crystal; space group; functional; magnetic moment [μB/atom]
Nb₃BN; R3̄; DFT (r2SCAN); 0.00
In₄Te₂Se; Pnnm; r2SCAN+rVV10; 0.00
AlCdAsTe; P3m1; hybrid DFT (HSE06); 0.00
Mn₁₉Co₄Se₁₄; P4̄m2; DFT (r2SCAN); 0.62